At the r2SCAN+U level, 2H-BaNiO₃ shows an energy of formation of -1.88 eV/atom.
According to r2SCAN meta-GGA, NiRhBe₂ (space group Fm3̄m, No. 225) has a resistivity at 300 K of a square wire 8 nm wide in r2SCAN of 15.6 μΩ cm.
At the r2SCAN meta-GGA level, SrSn3S4 (space group R3m) shows an energy of formation of -0.95 eV/atom.
At the DFT (PBE) level, MgPt₂ZnH (space group P4/mmm, No. 123) shows a density of 12.21 g/cm³, an energy above competing phases of 50 meV/atom, a cohesive energy of 3.71 eV/atom and a states at Fermi level of 0.31 per eV per atom.
At the strained cells' levels (r2SCAN, without spin-orbit coupling) level, defect chalcopyrite ZnGa2S4 (space group I-4) (temperature: 300, bands: hse06, carriers: holes, doping: 19) shows a holes' deformation potential of 1.2 eV.
At the r2SCAN+rVV10 level, KAlSiO₄ (space group P31c, No. 159) shows a net moment of 0.00 μB/atom.
According to r2SCAN meta-GGA, RuZnSn₄ (space group I4/mcm, No. 140) has a width of the hyperbolic range of photon energy of 0.00 eV, a chroma C* of 2, a lightness L* of 82, a redness a* of -2, a yellowness b* of 1 and a least plasma energy over polarisations of 1.84 eV.
According to r2SCAN+rVV10, NaTlBi2 (space group P4/mmm) has a density of 9.04 g/cm³, an energy above competing phases of 22 meV/atom, a cohesive energy of 2.33 eV/atom and a states at Fermi level of 0.38 per eV per atom.